Calculations on Au(C3H4N2)2(H2O)2³⁺ (aq) (square planar, singlet, ligand bound by 2 ring N, protonated at ring N ×2; ligand, in any protonation state: pyrazole) with ωB97M-V/SMD//B3LYP-D4 with no outer waters yield a Wiberg bond order from Au to the ligand's ring N of 0.52 and a Wiberg bond order from Au to water of 0.32.